Simulation summary

Crystal; Space group; Method; Mean Sc 2p3/2 binding energy with a core hole [eV]; Range of the Sc 2p3/2 binding energies over the sites [eV]
Co₂InSc₆; Immm; r2SCAN, with a core hole; 398.38; 0.27